Relaxed structures from a DFT study of cleavage through a sheet of S on N sites in the (10-10) plane of AlN (P63mc); wurtzite structure, 1.62 S per nm² or 1 per 4 primitive cells of the plane, neutral cell, cut between atomic planes 1.79 Å apart, with Al and N outermost on both sides

They can include metastable forms, forms that only their symmetry keeps from distorting, and reference structures, such as a clean host or a free molecule. Many lattices were held, and may come from another functional. Learned potentials proposed many of the starting structures, and made any amorphous part.

A slab (32 Al, 31 N and 1 S atoms), relaxed in r2SCAN with the first 16 atoms held:
64
Lattice="6.2097 -4.9754 0 6.2097 4.9754 0 0 0 21.5" pbc="T T F"
N 6.209 -4.375 9.835
Al 3.105 -2.476 9.835
Al 6.209 -2.476 9.835
Al 9.314 -2.476 9.835
N 3.105 0.6 9.835
N 6.209 0.6 9.835
N 9.314 0.6 9.835
Al 6.209 2.499 9.835
Al 6.209 -4.964 11.628
N 3.105 -1.887 11.628
N 6.209 -1.887 11.628
N 9.314 -1.887 11.628
Al 3.105 0.011 11.628
Al 6.209 0.011 11.628
Al 9.314 0.011 11.628
N 6.209 3.088 11.628
N 3.104 -2.383 6.313
N 6.209 -2.382 6.313
N 9.314 -2.383 6.313
N 6.209 2.592 6.314
Al 6.209 -4.111 6.563
Al 3.105 0.864 6.565
Al 6.209 0.863 6.567
Al 9.314 0.864 6.565
Al 4.657 -1.792 7.029
Al 7.762 -1.792 7.029
Al 4.657 3.183 7.028
Al 7.762 3.183 7.028
N 1.552 0.1 7.104
N 4.656 0.1 7.106
N 7.762 0.1 7.106
N 10.867 0.1 7.104
N 4.657 -1.9 8.987
N 7.762 -1.9 8.987
Al 1.553 -0.028 9.015
Al 4.658 -0.03 9.019
Al 7.761 -0.03 9.019
Al 10.866 -0.028 9.015
N 4.657 3.078 8.988
N 7.762 3.078 8.988
Al 4.674 -2.475 12.515
Al 7.745 -2.475 12.515
N 1.537 0.599 12.535
N 4.655 0.601 12.487
N 7.764 0.601 12.487
N 10.881 0.599 12.535
Al 4.653 2.483 12.479
Al 7.766 2.483 12.479
N 4.668 -1.843 14.313
N 7.751 -1.843 14.313
Al 4.65 0.057 14.345
Al 7.769 0.057 14.345
N 4.648 3.108 14.314
N 7.771 3.108 14.314
Al 1.654 0.013 14.353
Al 10.764 0.013 14.353
Al 3.078 2.405 14.993
Al 6.209 2.382 14.986
Al 9.341 2.405 14.993
N 6.209 0.607 15.115
N 3.137 0.65 15.14
N 9.282 0.65 15.14
Al 6.209 -2.114 15.364
S 6.209 -4.438 15.805

A slab (32 Al, 31 N and 1 S atoms, net moment 1 μB), relaxed in r2SCAN with the first 16 atoms held:
64
Lattice="6.2097 -4.9754 0 6.2097 4.9754 0 0 0 21.5" pbc="T T F"
N 6.209 -4.375 9.835
Al 3.104 -2.476 9.835
Al 6.209 -2.476 9.835
Al 9.314 -2.476 9.835
N 3.104 0.6 9.835
N 6.209 0.6 9.835
N 9.314 0.6 9.835
Al 6.209 2.499 9.835
Al 6.209 -4.964 11.628
N 3.104 -1.887 11.628
N 6.209 -1.887 11.628
N 9.314 -1.887 11.628
Al 3.104 0.011 11.628
Al 6.209 0.011 11.628
Al 9.314 0.011 11.628
N 6.209 3.088 11.628
N 3.104 -2.383 6.315
N 6.209 -2.382 6.314
N 9.314 -2.383 6.315
N 6.209 2.592 6.313
Al 6.209 -4.111 6.564
Al 3.104 0.864 6.566
Al 6.209 0.863 6.568
Al 9.314 0.864 6.566
Al 4.657 -1.792 7.03
Al 7.762 -1.792 7.03
Al 4.657 3.183 7.029
Al 7.761 3.183 7.029
N 1.551 0.101 7.104
N 4.656 0.1 7.105
N 7.762 0.1 7.105
N 10.867 0.101 7.104
N 4.657 -1.899 8.987
N 7.762 -1.899 8.987
Al 1.552 -0.028 9.016
Al 4.658 -0.03 9.019
Al 7.761 -0.03 9.019
Al 10.866 -0.028 9.016
N 4.657 3.078 8.988
N 7.761 3.078 8.988
Al 4.677 -2.471 12.521
Al 7.741 -2.471 12.521
N 1.538 0.602 12.531
N 4.654 0.599 12.486
N 7.764 0.599 12.486
N 10.88 0.602 12.531
Al 4.652 2.481 12.474
Al 7.766 2.481 12.474
N 4.675 -1.844 14.322
N 7.743 -1.844 14.322
Al 1.657 0.016 14.347
Al 10.762 0.016 14.347
N 4.643 3.113 14.303
N 7.776 3.113 14.303
Al 4.656 0.057 14.351
Al 7.762 0.057 14.351
Al 3.078 2.402 14.971
Al 6.209 2.397 14.963
Al 9.34 2.402 14.971
N 6.209 0.635 15.104
N 3.138 0.652 15.139
N 9.28 0.652 15.139
Al 6.209 -2.117 15.414
S 6.209 -4.466 15.79

A periodic cell of the crystal with a sheet of the guest (32 Al, 31 N and 1 S atoms), relaxed in r2SCAN with its height free:
64
Lattice="6.2097 -4.9754 0 6.2097 4.9754 0 0 0 10.8774" pbc="T T T"
N 3.094 -1.87 0.89
N 9.326 -1.87 0.89
N 6.21 -1.81 0.935
Al 3.106 0.026 0.904
Al 9.314 0.026 0.904
Al 6.21 0.079 0.941
N 6.21 2.993 0.909
Al 6.21 4.831 1.371
Al 4.651 -2.441 1.82
Al 7.769 -2.441 1.82
N 4.645 0.596 1.823
N 7.774 0.596 1.823
N 1.623 0.657 1.841
N 10.796 0.657 1.841
Al 4.639 2.478 1.837
Al 7.78 2.478 1.837
N 4.664 -1.879 3.626
N 7.755 -1.879 3.626
Al 1.495 -0.021 3.622
Al 4.643 0.016 3.625
Al 7.776 0.016 3.625
Al 10.925 -0.021 3.622
N 4.633 3.041 3.642
N 7.787 3.041 3.642
Al 3.131 -2.502 4.528
Al 6.21 -2.463 4.544
Al 9.289 -2.502 4.528
N 3.081 0.577 4.523
N 6.21 0.59 4.529
N 9.339 0.577 4.523
Al 6.21 2.489 4.52
N 6.21 -4.342 4.601
N 3.113 -1.898 6.332
N 9.306 -1.898 6.332
Al 3.115 -0.001 6.293
Al 6.21 0.007 6.32
Al 9.304 -0.001 6.293
N 6.21 3.089 6.333
Al 6.21 -4.96 6.354
N 6.21 -1.885 6.357
Al 4.656 -2.472 7.249
Al 7.763 -2.472 7.249
N 1.581 0.594 7.232
N 4.658 0.597 7.22
N 7.761 0.597 7.22
N 10.838 0.594 7.232
Al 4.653 2.482 7.208
Al 7.766 2.482 7.208
Al 1.766 -0.091 8.937
Al 10.653 -0.091 8.937
N 4.634 -1.835 9.04
N 7.786 -1.835 9.04
Al 4.664 0.061 9.022
Al 7.756 0.061 9.022
N 4.636 3.034 9.029
N 7.783 3.034 9.029
Al 3.121 -2.481 9.982
Al 9.298 -2.481 9.982
Al 6.21 -2.128 9.986
N 3.141 0.604 9.964
N 6.21 0.574 9.962
N 9.278 0.604 9.964
Al 6.21 2.499 9.964
S 6.21 -4.375 10.07

A periodic cell of the crystal with a sheet of the guest (32 Al, 31 N and 1 S atoms, net moment 1 μB), relaxed in r2SCAN with its height free:
64
Lattice="6.2097 -4.9754 0 6.2097 4.9754 0 0 0 10.8731" pbc="T T T"
N 3.095 -1.87 0.882
N 9.328 -1.87 0.882
N 6.211 -1.808 0.927
Al 3.108 0.026 0.896
Al 9.314 0.026 0.896
Al 6.211 0.08 0.933
N 6.211 2.991 0.899
Al 6.211 4.827 1.395
Al 4.651 -2.44 1.813
Al 7.771 -2.44 1.813
N 4.648 0.594 1.814
N 7.775 0.594 1.814
N 1.634 0.665 1.828
N 10.788 0.665 1.828
Al 4.641 2.476 1.828
Al 7.782 2.476 1.828
N 4.667 -1.876 3.619
N 7.756 -1.876 3.619
Al 1.479 -0.024 3.607
Al 4.641 0.017 3.617
Al 7.781 0.017 3.617
Al 10.943 -0.024 3.607
N 4.63 3.035 3.634
N 7.792 3.035 3.634
Al 3.135 -2.505 4.518
Al 6.211 -2.459 4.537
Al 9.287 -2.505 4.518
N 3.076 0.575 4.512
N 6.211 0.588 4.52
N 9.346 0.575 4.512
Al 6.211 2.488 4.509
N 6.211 -4.333 4.609
Al 6.211 -4.961 6.35
N 3.115 -1.898 6.324
N 9.308 -1.898 6.324
Al 3.114 -0.001 6.281
Al 6.211 0.006 6.311
Al 9.308 -0.001 6.281
N 6.211 3.087 6.324
N 6.211 -1.885 6.351
Al 4.657 -2.472 7.24
Al 7.766 -2.472 7.24
N 1.583 0.594 7.227
N 4.658 0.595 7.211
N 7.764 0.595 7.211
N 10.839 0.594 7.227
Al 4.655 2.481 7.198
Al 7.768 2.481 7.198
Al 1.762 -0.087 8.933
Al 10.66 -0.087 8.933
N 4.636 -1.834 9.031
N 7.786 -1.834 9.031
Al 4.667 0.062 9.013
Al 7.756 0.062 9.013
N 4.637 3.036 9.018
N 7.785 3.036 9.018
Al 3.122 -2.479 9.97
Al 9.3 -2.479 9.97
Al 6.211 -2.134 9.977
N 3.144 0.606 9.952
N 6.211 0.579 9.95
N 9.278 0.606 9.952
Al 6.211 2.503 9.954
S 6.211 -4.379 10.072
